{"compound": "pristine α-Al2O3(0001)", "system": "surface Al atom (bonded to 5 O; 1.5 Å below the adsorbate-free surface's top heavy atom; one of 2 alike) beside reacted SiHCl3 (split into Cl2HSi (on Al and O) and Cl (on Al)), coverage 0.73 per nm²", "method": "HSE06 ΔSCF on r2SCAN+rVV10 geometries", "remark": "its lab check passed, but had no case like this; its calibration, in a metal, may not carry over; other products may be lower", "Al 2p3/2 core-electron binding energy (CEBE) from the adsorbate-free substrate's vacuum level on a scale anchored to one measured line [eV]": 78.79}
{"compound": "bare RuAl(110)", "system": "surface Al atom (bonded to 6 Ru and 4 Al, and to Ru of the adsorbate; level with the adsorbate-free surface's top heavy atom; one of 2 alike) beside reacted (benzene)(1,3-cyclohexadiene)ruthenium (split into C12H13Ru (on Al and Ru) and H (on Ru)), coverage 1.00 per nm²", "method": "PBEsol ΔSCF on r2SCAN+rVV10 geometries", "remark": "its lab check passed, but had no case like this; its calibration, in a metal, may not carry over; other products may be lower", "EB(Al 2p3/2) (EF = 0, calibrated to one experimental line) [eV]": 71.97}
{"compound": "NiAl(110) (clean surface)", "system": "surface Al atom (bonded to 6 Ni and 4 Al, and to B of the adsorbate; 0.1 Å above the adsorbate-free surface's top heavy atom) beside intact adsorbed BH3, coverage 1.08 per nm²", "method": "r2SCAN ΔSCF on r2SCAN+rVV10 geometries", "remark": "its lab check passed, but had no case like this; its calibration, in a metal, may not carry over", "EB(Al 2p3/2) (EF = 0, calibrated to one experimental line) [eV]": 72.62}
{"compound": "F-covered AlN(0001) (3 F per 4 topmost Al)", "system": "surface Al atom (bonded to 3 N, and to Cl of the adsorbate; 1.8 Å below the adsorbate-free surface's top heavy atom) beside reacted AlCl3 (split into AlCl2 (on Al and F) and Cl (on Al)), coverage 1.00 per nm²", "method": "r2SCAN ΔSCF on r2SCAN+rVV10 geometries", "remark": "its lab check passed, but had no case like this; the slab has an unscreened polarization field; the slab's own field lowers the top's lines by roughly 0.55 eV against the substrate's; its calibration, in a metal, may not carry over; other products may be lower", "Al 2p3/2 core-electron binding energy (CEBE) from the adsorbate-free substrate's vacuum level on a scale anchored to one measured line [eV]": 80.38}